formula, symmetry, theory, result
BaCdOS, P6₃mc, DFT-r2SCAN, C11 93.3 GPa; C12 49.6 GPa; C13 40.9 GPa; C33 66.3 GPa; C44 24.7 GPa
CuAmOTe, P4/nmm, DFT-r2SCAN, Cu 3d contribution to N(E_F) in states per eV per Cu atom 0.21; Am 6d contribution to N(E_F) in states per eV per Am atom 0.078; Am 5f contribution to N(E_F) in states per eV per Am atom 1.19; O 2p contribution to N(E_F) in states per eV per O atom 0.12; Te 5s contribution to N(E_F) in states per eV per Te atom 0.009; Te 5p contribution to N(E_F) in states per eV per Te atom 0.48
Ba5Pd2Sb, I4/mcm, DFT-r2SCAN, 5p-projected electron count per Ba site in the occupied bands 6.0; occupied Ba 5p band center relative to the Fermi level -14.44 eV; 4d-projected electron count per Pd site in the occupied bands 9.7; occupied Pd 4d band center relative to the Fermi level -2.77 eV; 5s-projected electron count per Sb site in the occupied bands 1.8; occupied Sb 5s band center relative to the Fermi level -8.99 eV
CaAg₂Al, Pnma, DFT-r2SCAN, ρλ along the worst axis 46.4 ×10⁻¹⁶ Ω m²
SrCuP₂, Cmcm, DFT-r2SCAN, σ_abs/V for a small spherical nanoparticle in water at λ = 400–700 nm 22 μm²/μm³; σ_abs/V for a small spherical nanoparticle in water at λ = 700–1350 nm 4.8 μm²/μm³
MnPdPt₄As, P4/mmm, DFT-r2SCAN, ε_2 at 0.5 eV excluding the intraband (Drude) term 28; ε_2 at 0.75 eV excluding the intraband (Drude) term 25; ε_2 at 1 eV excluding the intraband (Drude) term 25; ε_2 at 1.25 eV excluding the intraband (Drude) term 30; ε_2 at 1.5 eV excluding the intraband (Drude) term 38; ε_2 at 2 eV excluding the intraband (Drude) term 30
Rb₃Ca₂SnCl₉, P-3m1, r2SCAN+rVV10, 4p-projected electron count per Rb site in the occupied bands 6.0; VBM-referenced center of mass of the occupied Rb 4p partial DOS -10.40 eV; 5s-projected electron count per Sn site in the occupied bands 1.9; VBM-referenced center of mass of the occupied Sn 5s partial DOS -4.12 eV; 5p-projected electron count per Sn site in the occupied bands 1.3; 3p-projected electron count per Cl site in the occupied bands 5.7
BaZn₂O₃, Immm, DFT-r2SCAN, abs(C_Q) for Zn 4.27 MHz; highest nuclear quadrupole resonance frequency of zinc 1.28 MHz